formula  case  method  remark  result
(Ga, Cl) co-doped anatase TiO2 (1 Ga_Ti + 1 Cl_O in 16 f.u.)  most favorable arrangement found, P1 symmetry, no external stress, a ≤ b in the ideal anatase frame  LDA  the same calculation in r2SCAN+rVV10 missed its lab check; the cell is polar, so this may be a frozen ferroelectric's response  soft-mode fraction of the ionic dielectric constant along a 0.35; fraction of the c-axis ionic permittivity due to the soft mode 0.12
BaZrO3 perovskite  epitaxial (111) film, 0% in-plane biaxial strain, P-1 symmetry, axes apc ≤ bpc ≤ cpc  PBEsol  the same calculation in r2SCAN+rVV10 missed its lab check; its symmetry isn't settled; r2SCAN+rVV10 missed a lab check of how strain shifts anatase's soft mode  soft-mode fraction of the ionic dielectric constant along a 0.57; Δε_soft/ε_ion along b 0.54